{"formula": "Sb-doped 2H-MoTe2 (P63/mmc, 6.25% of Te sites substituted, 1.6×10²¹ cm⁻³)", "case": "bulk layered crystal, periodic array of neutral dopants, at the undoped r2SCAN+rVV10 lattice, no spin-orbit coupling", "xc": "TASK on r2SCAN+rVV10 geometries", "remark": "the same calculation in HSE06 missed its lab check; the band is ill-defined at some k-points; the mass is rough, as the band is strongly mixed", "optical effective mass of holes m*_opt [m₀]": 1.49, "bare plasma energy [eV]": 1.23}